vacancy-ordered double perovskite Cs2PbCl6 [Fm-3m] was studied in r²SCAN+rVV10, where its computed band gap equals 1.65 eV. Ga1 Si1 [P6_3/mmc] was studied in LDA, where its volume equals 17.2 Å³ per atom. Within BLYP, zinc-blende SnC [F-43m] (+0.8% uniaxial strain along [110]) is found to have an energy relative to the unstrained cell of 0.680 meV/atom and a uniaxial stress, positive in tension of 1.523 GPa. A sheet of MoS3 (-0.75% uniaxial strain along a shortest lattice vector) was studied in PBE (remark: doubtful: the cells may differ in a second way, such as a distortion that only some of them made, so their differences needn't come from the stated change), where its mean electron mass equals 1.50 electron masses.